First-principles data

[DFT (r2SCAN)] Ag2PdCr2S6 (C2/m), at 300 K: upper cut-off frequency enclosing 50% of the integrated spectral thermal conductivity κ(ω) for 100 nm grains = 96 1/cm, upper cut-off frequency enclosing 90% of the integrated spectral thermal conductivity κ(ω) for 100 nm grains = 175 1/cm